DFT results

Calculations on sulfur-site antimony (SbS) (site 2 of 5) in ordered Cd$_{0.125}$Zn$_{0.875}$S$_{0.625}$Se$_{0.375}$ (P3m1, #156) (on 1 of 15 sublattice sites) with r²SCAN yield a cell parameter a of 3.933 Å, a c-axis lattice parameter of 25.99 Å, an average bond length at the dopant site (4 nearest neighbors) of 2.626 Å and an atomic volume change ΔΩ/Ω$_0$ of 1.556 %.